First-principles data

Task: estimate the r2SCAN ΔSCF on r2SCAN+rVV10 geometries result for a C atom (in C8H13Pt; bonded to 3 H and Pt) of reacted Pt(MeCp)Me3 (split into C8H13Pt (on W) and CH3 (on W)) on clean W(110) surface (coverage 0.88 per nm²) (remark: not checked against measurements; other products may be lower).
Answer: C 1s CLS vs. C bonded to 3 H and Pt in gaseous (CH3C5H4)Pt(CH3)3, aligned to the vacuum level by adding the adsorbate-free slab's work function -1.10 eV, initial-state part of the C 1s shift (relative to C bonded to 3 H and Pt in gaseous Pt(MeCp)Me3, after adding the adsorbate-free surface's work function) 1.08 eV and final-state (screening) part of the C 1s shift (relative to C bonded to 3 H and Pt in gaseous Pt(MeCp)Me3, after adding the adsorbate-free surface's work function) -2.18 eV